Calculated properties

| formula | symmetry | case | functional | remark | result |
|---|---|---|---|---|---|
| InAlP2 | I-42d | (110) surface, 6.0 Å film | HSE06 | - | average nearest-neighbor distance 2.378 Å; film thickness t from the outermost nuclear positions 4.598 Å; minimum distance between any two atoms 2.308 Å |
| Sc6As2SeS3 | C2 | - | r²SCAN | - | polycrystalline transverse sound velocity 3.728 km/s; ΘD (elastic) 460.6 K |
| Hf2Ge | I4/mcm | - | SevenNet-l3i5 (machine-learned potential) | - | enthalpy of formation -0.7 eV/atom |
| Pt3Ni4(010) slab | Immm | 3.6 Å thick | WC | - | magnetization M 0.6 μB/atom |
| AgAl5(10-10) slab | P-3m1 | 7.4 Å thick | r²SCAN | - | WF 4.3 eV |
| pyrite-type PtP2 | Pa-3 | neutral H interstitial, 24-atom cell | r²SCAN | - | maximum host-atom displacement Δr_max 0.458 Å |
| NaCaClBr2(100) slab | Cmcm | 4.1 Å thick | r²SCAN+D3(BJ) | - | electron affinity (EA) 2.4 eV |
| antifluorite dimagnesium carbide | - | W incorporated on the Mg sublattice, 1 out of 32 | HLE17 | doubtful: the moment doesn't fit the electron count, so bands are partly filled on this k-mesh | total spin moment per cell 3.704 μ_B; largest atomic spin magnetic moment 1.756 μ_B |
| Ba9Ge4O | C2/m | neutral Ge interstitial, 28-atom cell, from the pure elements | r²SCAN+D3(BJ)-ATM | - | formation energy E_f -0.1 eV |
| Ru2ZnAl3 | P4/mmm | Li substituting for Zn, 1 in 4 | r²SCAN+SOC | doubtful | DOS within ~0.4 eV of EF 0.309 states/eV per atom |
| ScAu | Pm-3m | (110) surface, 14.2 Å film | r²SCAN | doubtful: the cells may differ in a second way, such as a distortion that only some of them made, so their differences needn't come from the stated change | average nearest-neighbor distance 2.850 Å; minimum distance between any two atoms 2.803 Å |
| Zr2PtNi3Si4 | P-4m2 | neutral antisite Zr on the Si sublattice (site 2 of 3), 40-atom cell, chemical potentials of the pure elements | HSE06 | doubtful: it includes the strain energy of another functional's geometry | formation energy E_f 2.3 eV |
| TiNiCuAl(110) slab | F-43m | 6.2 Å thick | PET-OMat-S (machine-learned potential) | - | γ_surf 1.8 J m⁻² |
| CsRbAg6S4 | C2/m | - | LAK | doubtful: it includes the strain energy of another functional's geometry | enthalpy of formation -0.6 eV/atom |
| CdHg2Zn2S5(11-20) slab | R3m | 4.0 Å thick | PBEsol | - | electron affinity (EA) 3.9 eV |
| Mg2Cd2ZnS5(010) slab | Cm | 8.0 Å thick | r²SCAN | - | γ_surf 0.5 J m⁻² |
| CdBe2SeS2 | Cc | - | PBEsol+D3 | doubtful: it includes the strain energy of another functional's geometry | mixing enthalpy with respect to Cc CdBe2S3 and Cc CdBe2Se3 12.40 meV/atom |
| TiNbAu | P4/nmm | neutral antisite Au on the Nb sublattice, 24-atom cell, chemical potentials of the pure elements | PBEsol | - | formation energy E_f -0.3 eV |
| CaCu2SiS4 | I-42m | Co incorporated on the Cu sublattice, 1 out of 8 | mBEEF | - | total spin moment per cell 2 μ_B; largest atomic spin magnetic moment 1.816 μ_B |
| MgRh2Si | P4/mmm | Hg incorporated on the Mg sublattice, 1 out of 8 | HSE03 | - | DOS within ~0.4 eV of EF 0.244 states/eV per atom |
| Ir2CoNi | - | (100) film, about 7 Å thick, with Pt for the outermost Co | r²SCAN | doubtful | WF 5.4 eV |
| Bi3SbGa2Te9 | Cm | sheet, layer number N = 1 | rVV10 | - | E_vac − E_VBM 5.2 eV |
| In2GaAl2As5(010) slab | Imm2 | 6.2 Å thick | r²SCAN+D4 | - | γ_surf 0.9 J m⁻² |
| SrAu2Cu | R-3m | - | PBEsol | - | DOS within ~0.4 eV of EF 0.305 states/eV per atom |